DFT results

Compound & Symmetry & System & Theory & Result \\
\hline
V$_2$MoB$_6$ & P6/mmm & W$_{V}$, site fraction 1/6 & DFT-PBEsol & cell parameter a 5.234 Å; lattice parameter c 3.081 Å; mean dopant–neighbour distance over the 12 closest atoms 2.351 Å; volume change per atom 1.414 % \\
V$_{11}$Fe & C2/m & - & DFT (r2SCAN) & cell parameter a 7.260 Å; lattice constant b 12.43 Å; lattice parameter c 4.202 Å \\
MgZr$_3$N & Pmmm & - & DFT (r2SCAN) & cell parameter a 3.331 Å; lattice constant b 4.427 Å; lattice parameter c 6.488 Å \\
Mg$_3$Nb$_6$O$_{11}$ & P$\bar{3}$m1 & vanadium dopant on a Mg site (4-fold site), site fraction 1/6 & DFT (r2SCAN) & cell parameter a 6.046 Å; lattice parameter c 7.465 Å; mean dopant–neighbour distance over the 4 closest atoms 1.934 Å; volume change per atom -0.115 % \\
YI3 & - & sheet & hybrid DFT (HSE06) & cell parameter a 7.672 Å; thickness d from the bottommost to the topmost atom 3.510 Å \\
ZnAs$_2$ & P4$_3$2$_1$2 & Hg$_{Zn}$, site fraction 1/16 & DFT (r2SCAN) & cell parameter a 5.394 Å; lattice parameter c 19.43 Å; mean dopant–neighbour distance over the 4 closest atoms 2.614 Å; volume change per atom 1.027 % \\
YZrCu4Si4 & P4/mmm & Fe substituting for Cu, 12.5% Fe & DFT-PBEsol & cell parameter a 3.830 Å; lattice parameter c 9.930 Å; mean dopant–neighbour distance over the 4 closest atoms 2.265 Å; volume change per atom -0.365 % \\
Hf6CN5 & R-3 & As substituting for N (site 1 of 3), 1 in 20 & DFT (r2SCAN) & cell parameter a 5.522 Å; lattice parameter c 16.50 Å; mean dopant–neighbour distance over the 6 closest atoms 2.491 Å; volume change per atom 2.870 % \\